Calculations on a free-standing HfO₂ slab (parent phase: monoclinic P21/c, orientation: (001), cation layers: 6) (bare) with HSE06 on r2SCAN+rVV10 geometries (remark: not checked against measurements) yield a γ_surf (mean of both faces) of 1.61 J/m², an energy with respect to the bulk monoclinic (P21/c) phase of 442.1 meV per cation and an absolute difference in E_vac between the top and bottom surfaces of 0.00 eV.

Calculations on Al(CH₃)₃I(a) + Cu(a) → Al(CH₃)₂I(a) + Cu(CH₃)(a) on θ-CuAl₂(001) (Al-terminated) with RPBE//rev-vdW-DF2 (remark: this method puts whole depositions too far uphill; the surface itself rearranges) yield a surface reaction energy ΔE, each adsorbate in its own cell of -0.39 eV.